| Formula | Symmetry | Method | Volumetric mass density [g/cm3] | Average distance from each atom to its closest neighbor [Å] | Unit cell dimension a [Å] | c-axis length [Å] | avg. NN distance at the As site (4 neighbors) [Å] |
|---|---|---|---|---|---|---|---|
| As3GaN4 | #115 | DFT (r2SCAN) | 5.250 | 1.981 | 3.252 | 10.48 | 2.167 |